At the PBEsol (partly with r2SCAN force constants) + T-matrix and Boltzmann transport level, silicon-site phosphorus (P_{Si}) in 3C-silicon carbide (BTE-RTA, T = 300 K, q = +1, n_def = 1e20 cm⁻³, carrier-phonon scattering not included) (remark: the same calculation in r2SCAN missed its lab check on dopants that give free carriers; the defect's scattering is probably a little low) shows a vibrational frequency below which modes carry 50% of the phonon heat flux of 5.1 THz and a phonon mean free path at 50% cumulative thermal conductivity of 610 nm.